- IGZO (InGaZnO₄) (P2/m), P incorporated on the O sublattice, cation-ordered model, O sublattice site surrounded by 2 Ga + 2 Zn at 2.03 Å on average, spin moment 0 μB at charge +1 and 1 μB at charge 0, higher-energy local minimum at charge +1: r2SCAN + one-dimensional multiphonon theory with HSE06 coupling (remark: one charge is never the lowest (negative U); one vibration describes it poorly; other routes probably dominate; such values missed their lab check badly, and real capture can be far faster) direct nonradiative multiphonon electron capture cross section at T = 300 K, initial charge state +1 7.5e-22 cm²